optB88-vdW on rev-vdW-DF2 geometries gives an ordered monolayer of the sulfonic acid C10H5F17O3S (R-SO3H → RSO3* + ½ H2, R = 1H,1H,2H,2H-perfluorodecyl) on pristine Cu(111) (Γ = 3.04 molecules nm⁻², 1/cell) (remark: not checked against measurements; noisy by about 0.05 eV) a work function of the uncoated surface of 5.06 eV.